Computed values

1. CaTiPb₂O₆ (P4mm, tetragonal): SCAN volume 14.0 Å³ per atom
2. Ba2SnGeO6 (P4/mmm): GGA-PBEsol volume 13.1 Å³ per atom
3. YLuAu6 (Pmm2), +0.75% uniaxial strain along [001]: HSE volume 19.6 Å³ per atom
4. MnPdN₂ (I4̄2d, tetragonal), ε_[100] = -3.6%, uniaxial: r²SCAN volume 11.0 Å³ per atom
5. Ag₂GeSTe₂ (Cmc2₁, orthorhombic): PET-OMAD-S+D3(BJ) (machine-learned potential) volume 25.6 Å³ per atom
6. HfRh₃B (Pm3̄m, cubic): WC volume 13.7 Å³ per atom
7. Sc2OsNi (P4/mmm): OFR2 volume 15.9 Å³ per atom
8. MgZn₄Se₂Te₃ (R3m, rhombohedral), ε_[112̄0] = +1%, uniaxial: r²SCAN volume 27.2 Å³ per atom